First-principles data

crystal, space group, method, mixing enthalpy with respect to I4/mcm KHCl2 and I4/mcm RbHCl2 [meV atom⁻¹]
tetragonal RbKH2Cl4, I422, RPA@r2SCAN, 4.687